{"formula": "CuFe5", "sg": "Cmmm, no. 65", "xc": "r²SCAN", "states at the Fermi level per eV per atom of its element (Fe 3d)": 0.76, "states at the Fermi level per eV per atom of its element (Cu 3d)": 0.33}
{"formula": "YMn4Am3O12", "sg": "Pm", "xc": "r2SCAN+U", "states at the Fermi level per eV per atom of its element (Y 4d)": 0.002, "states at the Fermi level per eV per atom of its element (Mn 3d)": 0.030, "states at the Fermi level per eV per atom of its element (Am 6d)": 0.003, "states at the Fermi level per eV per atom of its element (Am 5f)": 0.13, "states at the Fermi level per eV per atom of its element (O 2p)": 0.010}